- MeCHO adsorbed on hydroxylated monoclinic HfO2(-111), with 2.3 terminal OH and 2.3 bridging OH per nm², adsorbed as the whole molecule, 0.76 per square nanometre: r2SCAN+rVV10 (remark: a bond of the surface opens) surface preparation energy (distortion to the adsorption geometry) 1.52 eV, E_def(adsorbate) 1.72 eV, interaction energy between the distorted adsorbate and distorted surface -4.70 eV, change in nonlocal dispersion energy on adsorption -0.31 eV
- AlEt3 adsorbed on bare α-quartz SiO2(0001), closed by siloxane bridges, adsorbed as the whole molecule, 0.70 per square nanometre: r2SCAN+rVV10 surface preparation energy (distortion to the adsorption geometry) 0.03 eV, E_def(adsorbate) 0.07 eV, interaction energy between the distorted adsorbate and distorted surface -0.78 eV, change in nonlocal dispersion energy on adsorption -0.45 eV
- RuCp2 adsorbed on Ru(0001), with a quarter layer of O in hcp hollows (2×2), adsorbed as the whole molecule, 0.99 per square nanometre: r2SCAN+rVV10 surface preparation energy (distortion to the adsorption geometry) 0.04 eV, E_def(adsorbate) 0.39 eV, interaction energy between the distorted adsorbate and distorted surface -1.50 eV, change in nonlocal dispersion energy on adsorption -0.69 eV
- RuO4 on clean TiN(100), adsorbed as the whole molecule, 0.86 per square nanometre: r2SCAN+rVV10 (remark: partly dissociated, with a bond stretched by over 18%) surface preparation energy (distortion to the adsorption geometry) 4.60 eV, E_def(adsorbate) 10.65 eV, interaction energy between the distorted adsorbate and distorted surface -24.00 eV, change in nonlocal dispersion energy on adsorption -0.42 eV, ΔZPE of adsorption 0.01 eV, harmonic wavenumber of the highest-frequency adsorbate mode 786 1/cm
- acetone adsorbed on bare Si(100), with buckled dimers (p(2×2)), adsorbed as the whole molecule, 0.85 per square nanometre: r2SCAN+rVV10 surface preparation energy (distortion to the adsorption geometry) 0.35 eV, E_def(adsorbate) 2.79 eV, interaction energy between the distorted adsorbate and distorted surface -5.40 eV, change in nonlocal dispersion energy on adsorption -0.25 eV
- SiH(NMe2)3 adsorbed on amorphous Al2O3 with 7.2 F per nm², adsorbed as the whole molecule, 0.90 per square nanometre: r2SCAN+rVV10 (remark: one small patch, and a learned potential made the glass; the surface is metastable, as it has a lower form) surface preparation energy (distortion to the adsorption geometry) 0.97 eV, E_def(adsorbate) 0.71 eV, interaction energy between the distorted adsorbate and distorted surface -3.58 eV, change in nonlocal dispersion energy on adsorption -0.60 eV
- AlCl3 on clean Cu2O(111), adsorbed as the whole molecule, 0.81 per square nanometre: r2SCAN+rVV10 (remark: distant slab atoms move, so it may depend on the cell's size; the surface is metastable, as it has a lower form) surface preparation energy (distortion to the adsorption geometry) 1.07 eV, E_def(adsorbate) 0.94 eV, interaction energy between the distorted adsorbate and distorted surface -5.44 eV, change in nonlocal dispersion energy on adsorption -0.38 eV, ΔZPE of adsorption 0.04 eV, harmonic wavenumber of the highest-frequency adsorbate mode 759 1/cm
- aniline adsorbed on amorphous InGaZnO4 with 6.9 OH per nm², coverage 0.86 per nm², intact: r2SCAN+rVV10 (remark: one small patch, and a learned potential made the glass; the surface is metastable, as it has a lower form) surface preparation energy (distortion to the adsorption geometry) 0.38 eV, E_def(adsorbate) 0.04 eV, interaction energy between the distorted adsorbate and distorted surface -1.70 eV, change in nonlocal dispersion energy on adsorption -0.47 eV
- PEt3 adsorbed on bare Cu(111), adsorbed as the whole molecule, 0.67 per square nanometre: r2SCAN+rVV10 surface preparation energy (distortion to the adsorption geometry) 0.09 eV, E_def(adsorbate) 0.09 eV, interaction energy between the distorted adsorbate and distorted surface -2.17 eV, change in nonlocal dispersion energy on adsorption -0.62 eV
- atomic H adsorbed on graphite(0001), surface concentration 0.77E14 cm-2: r2SCAN+rVV10 surface preparation energy (distortion to the adsorption geometry) 1.02 eV, interaction energy between the distorted adsorbate and distorted surface -1.86 eV, change in nonlocal dispersion energy on adsorption -0.03 eV, ΔZPE of adsorption 0.30 eV, harmonic wavenumber of the highest-frequency adsorbate mode 2625 1/cm
- octafluorocyclobutane adsorbed on amorphous Si3N4 with 4.3 NH2 and 4.3 NH per nm², coverage 0.86 per nm², intact: r2SCAN+rVV10 (remark: one small patch, and a learned potential made the glass; the surface is metastable, as it has a lower form) surface preparation energy (distortion to the adsorption geometry) 0.08 eV, E_def(adsorbate) 0.01 eV, interaction energy between the distorted adsorbate and distorted surface -0.64 eV, change in nonlocal dispersion energy on adsorption -0.38 eV
- BuNH2 adsorbed on Si0.5Ge0.5(100)-(2×1), with one H on each dimer atom, adsorbed as the whole molecule, 0.82 per square nanometre: r2SCAN+rVV10 (remark: one random arrangement of the alloy) surface preparation energy (distortion to the adsorption geometry) 0.01 eV, E_def(adsorbate) 0.01 eV, interaction energy between the distorted adsorbate and distorted surface -0.43 eV, change in nonlocal dispersion energy on adsorption -0.25 eV